DFT results

crystal, case, functional, remark, result
methylated amorphous SiO2 with 2.8 × 10¹⁴ Si-CH3/cm² and 1.4 × 10¹⁴ OH/cm² (SiOCH model), "pentanenitrile adsorbed, 1.45 nm² of surface per supercell", r²SCAN+rVV10, one patch of a glass that a learned potential made; the slab may have a lower form, "change in the cell's dipole moment on adsorption (positive if its positive end points outward) -0.10 e Å; zero-point correction to the adsorption energy, ΔE_ZPE 0.04 eV; ΔS_ads (harmonic, 250 °C, 1 bar) -180 J/(mol K)"
bare Ru(0001) surface, "methanesulfonic acid adsorbed, 1.01 nm² of surface per supercell", r²SCAN+rVV10, "a lower, reacted state exists", "change in the cell's dipole moment on adsorption (positive if its positive end points outward) 0.89 e Å; work function change ΔΦ on adsorption -1.61 eV; zero-point correction to the adsorption energy, ΔE_ZPE -0.04 eV"
"Si(100)-(2×1), with one Cl on each dimer atom", "SiH3Cl adsorbed, 1.18 nm² cell", r²SCAN+rVV10, -, "change in the cell's dipole moment on adsorption (positive if its positive end points outward) -0.02 e Å; zero-point correction to the adsorption energy, ΔE_ZPE 0.02 eV; ΔS_ads (harmonic, 250 °C, 1 bar) -124 J/(mol K)"
bare Cu(110) surface, "HfCl4 adsorbed, 1.08 nm² of surface per supercell", r²SCAN+rVV10, -, "change in the cell's dipole moment on adsorption (positive if its positive end points outward) -0.16 e Å; work function change ΔΦ on adsorption 0.18 eV; zero-point correction to the adsorption energy, ΔE_ZPE 0.02 eV; ΔS_ads (harmonic, 250 °C, 1 bar) -182 J/(mol K)"
"TiN(111) capped by 1 ML O in the next-layer N positions, with one in three O bearing H", "MoOF4 adsorbed, 0.93 nm² of surface per supercell", r²SCAN+rVV10, crowded by its periodic images; the adsorbed molecule is an ion, "change in the cell's dipole moment on adsorption (positive if its positive end points outward) -1.09 e Å; work function change ΔΦ on adsorption 2.13 eV; zero-point correction to the adsorption energy, ΔE_ZPE -0.02 eV; ΔS_ads (harmonic, 250 °C, 1 bar) -175 J/(mol K)"
bare Co(0001) surface, "H2O adsorbed on a full inhibitor layer of aniline (bound by aniline → C6H6N* + ½ H2; 2.0 per nm²), 1.47 nm² of surface per supercell", r²SCAN+rVV10, includes a rearrangement of the surface, "change in the cell's dipole moment on adsorption (positive if its positive end points outward) -0.22 e Å; work function change ΔΦ on adsorption 0.28 eV; zero-point correction to the adsorption energy, ΔE_ZPE 0.10 eV; ΔS_ads (harmonic, 250 °C, 1 bar) -133 J/(mol K)"
w-CoO(0001) with a bridging OH density of 5.7 × 10¹⁴ cm⁻² (Co native oxide model), "MoO2Cl2 adsorbed, 1.40 nm² of surface per supercell", r²SCAN+rVV10, includes a rearrangement of the surface, "change in the cell's dipole moment on adsorption (positive if its positive end points outward) -0.23 e Å; zero-point correction to the adsorption energy, ΔE_ZPE 0.04 eV; ΔS_ads (harmonic, 250 °C, 1 bar) -184 J/(mol K)"
"amorphous Al2O3 with 7.2 OH per nm², carrying the product of O-H* + MoOCl4 → O-MoOCl3* + HCl", "H2 adsorbed, 1.11 nm² cell", r²SCAN+rVV10, one patch of a glass that a learned potential made; the slab has a lower form, "change in the cell's dipole moment on adsorption (positive if its positive end points outward) 0.04 e Å; zero-point correction to the adsorption energy, ΔE_ZPE 0.08 eV; ΔS_ads (harmonic, 250 °C, 1 bar) -89 J/(mol K)"
"OH-terminated disordered RuO2 layer on Ru(0001) at 3.8 OH/nm², modelling native ruthenium oxide", "MoOF4 adsorbed, 1.57 nm² of surface per supercell", r²SCAN+rVV10, a structure isn't fully relaxed; one patch of a glass that a learned potential made; the reference surface relaxed to a lower form, "change in the cell's dipole moment on adsorption (positive if its positive end points outward) -0.38 e Å; work function change ΔΦ on adsorption 0.44 eV; zero-point correction to the adsorption energy, ΔE_ZPE 0.01 eV; ΔS_ads (harmonic, 250 °C, 1 bar) -187 J/(mol K)"
bare Mo(110) surface, "imidazole adsorbed, 1.12 nm² of surface per supercell", r²SCAN+rVV10, -, "change in the cell's dipole moment on adsorption (positive if its positive end points outward) 0.49 e Å; work function change ΔΦ on adsorption -0.82 eV; zero-point correction to the adsorption energy, ΔE_ZPE -0.05 eV; ΔS_ads (harmonic, 250 °C, 1 bar) -199 J/(mol K)"
amorphous HfO2 with 6.7 OH/nm², "H2O adsorbed on a full inhibitor layer of (diethylamino)trimethylsilane (bound by SiMe3(NEt2) + H* → SiC3H9* + C4H11N; 2.5 per nm²), 1.19 nm² of surface per supercell", r²SCAN+rVV10, one patch of a glass that a learned potential made, "change in the cell's dipole moment on adsorption (positive if its positive end points outward) 0.00 e Å; zero-point correction to the adsorption energy, ΔE_ZPE 0.09 eV; ΔS_ads (harmonic, 250 °C, 1 bar) -142 J/(mol K)"
bare Pt(111), "trichloro(cyclopentadienyl)hafnium adsorbed, 1.07 nm² cell", r²SCAN+rVV10, its electronic state is in doubt, "change in the cell's dipole moment on adsorption (positive if its positive end points outward) 0.61 e Å; work function change ΔΦ on adsorption -1.02 eV; zero-point correction to the adsorption energy, ΔE_ZPE 0.02 eV; ΔS_ads (harmonic, 250 °C, 1 bar) -205 J/(mol K)"
amorphous TiO2 with 4.1 OH per nm², "H2 adsorbed on a full inhibitor layer of 3-hexyne (bound by hexyne + H* → C6H11*; 2.7 per nm²), 1.46 nm² cell", r²SCAN+rVV10, one patch of a glass that a learned potential made, "change in the cell's dipole moment on adsorption (positive if its positive end points outward) -0.02 e Å; zero-point correction to the adsorption energy, ΔE_ZPE 0.05 eV; ΔS_ads (harmonic, 250 °C, 1 bar) -72 J/(mol K)"
"amorphous WO3 with 4.1 OH per nm² (a model of tungsten's native oxide), carrying the product of Mo(CO)6 → Mo(CO)5* + CO", "H2 adsorbed, 1.46 nm² of surface per supercell", r²SCAN+rVV10, one patch of a glass that a learned potential made; the precursor's own reaction is doubtful, "change in the cell's dipole moment on adsorption (positive if its positive end points outward) 0.00 e Å; zero-point correction to the adsorption energy, ΔE_ZPE 0.05 eV; ΔS_ads (harmonic, 250 °C, 1 bar) -73 J/(mol K)"
β-Si3N4(0001) with 6.0 OH and 6.0 NH per nm², "bis(ethylcyclopentadienyl)ruthenium adsorbed, 1.50 nm² cell", r²SCAN+rVV10, the slab has a lower form, "change in the cell's dipole moment on adsorption (positive if its positive end points outward) 0.53 e Å; zero-point correction to the adsorption energy, ΔE_ZPE 0.04 eV; ΔS_ads (harmonic, 250 °C, 1 bar) -189 J/(mol K)"
bare W(110) surface, "butylsilane adsorbed, 1.13 nm² of surface per supercell", r²SCAN+rVV10, -, "change in the cell's dipole moment on adsorption (positive if its positive end points outward) 0.47 e Å; work function change ΔΦ on adsorption -0.75 eV; zero-point correction to the adsorption energy, ΔE_ZPE -0.07 eV; ΔS_ads (harmonic, 250 °C, 1 bar) -201 J/(mol K)"